Simulation summary

Calculations on the unimolecular decomposition of WO2I(g) to WOI(g) and O(g) with B2GP-PLYP-D3(BJ)//ωB97X-D3(BJ) (remark: not checked against measurements) yield a bond dissociation energy at 0 K of 7.33 eV.
With B2GP-PLYP-D3(BJ)//ωB97X-D3(BJ), we obtain for the gas-phase dissociation TaEtCl4 → TaCl4 + C2H5 (remark: not checked against measurements) a bond dissociation energy at 0 K of 2.32 eV.
With CCSD(T)//ωB97X-D3(BJ), we obtain for the gas-phase dissociation Rh(CO) → Rh + CO (remark: not checked against measurements; a ground state's spin is unsure; an atom's spin-orbit lowering may be too small) a bond dissociation energy at 0 K of 2.14 eV.
With r²SCAN-D4//ωB97X-D3(BJ), we obtain for the unimolecular decomposition of IrF2(NH2)(g) to IrF(NH2)(g) and F(g) (remark: not checked against measurements; a ground state's spin is unsure) a bond dissociation energy at 0 K of 3.91 eV.
With CCSD(T)//ωB97X-D3(BJ), we obtain for the gas-phase dissociation AlH(NHtBu) → Al(NHtBu) + H (remark: not checked against measurements) a bond dissociation energy at 0 K of 1.76 eV.
With B2GP-PLYP-D3(BJ)//ωB97X-D3(BJ), we obtain for the unimolecular decomposition of RhCl(CO)(g) to Rh(CO)(g) and Cl(g) (remark: not checked against measurements; a ground state's spin is unsure) a bond dissociation energy at 0 K of 3.15 eV.
Calculations on the unimolecular decomposition of TiH2Cl(g) to TiH2(g) and Cl(g) with r²SCAN-D4//ωB97X-D3(BJ) (remark: not checked against measurements) yield a bond dissociation energy at 0 K of 4.80 eV.
Calculations on the gas-phase dissociation Ta(NtBu)(NMe2)3 → Ta(NMe2)3 + NtBu with r²SCAN-D4//ωB97X-D3(BJ) (remark: not checked against measurements) yield a bond dissociation energy at 0 K of 6.09 eV.
With B2GP-PLYP-D3(BJ)//ωB97X-D3(BJ), we obtain for the gas-phase dissociation PtMe3(OH) → PtMe2(OH) + CH3 (remark: not checked against measurements) a bond dissociation energy at 0 K of 2.19 eV.
With B2GP-PLYP-D3(BJ)//ωB97X-D3(BJ), we obtain for the gas-phase dissociation BH2(NHtBu) → BH2 + NHtBu (remark: not checked against measurements) a bond dissociation energy at 0 K of 5.78 eV.
Calculations on the unimolecular decomposition of IrO2Cl(g) to IrOCl(g) and O(g) with r²SCAN-D4//ωB97X-D3(BJ) (remark: not checked against measurements) yield a bond dissociation energy at 0 K of 5.23 eV.
With B2GP-PLYP-D3(BJ)//ωB97X-D3(BJ), we obtain for the gas-phase dissociation W(iPr)F5 → W(iPr)F4 + F (remark: not checked against measurements) a bond dissociation energy at 0 K of 4.30 eV.
Calculations on the unimolecular decomposition of CrOCl2(g) to CrOCl(g) and Cl(g) with B2GP-PLYP-D3(BJ)//ωB97X-D3(BJ) (remark: not checked against measurements; spin-contaminated) yield a bond dissociation energy at 0 K of 4.00 eV.
With ωB97M-V//ωB97X-D3(BJ), we obtain for the unimolecular decomposition of WO2(g) to WO(g) and O(g) (remark: not checked against measurements; spin-contaminated; a ground state's spin is unsure) a bond dissociation energy at 0 K of 6.56 eV.
Calculations on the gas-phase dissociation Ga(acac) → Ga + acac (acac: acetylacetonato) with r²SCAN-D4//ωB97X-D3(BJ) (remark: not checked against measurements) yield a bond dissociation energy at 0 K of 4.32 eV.
With PBE0-D3(BJ)//ωB97X-D3(BJ), we obtain for WS → W + S (gas phase) (remark: not checked against measurements; includes a large, rough spin-orbit shift; a ground state's spin is unsure) a bond dissociation energy at 0 K of 4.73 eV.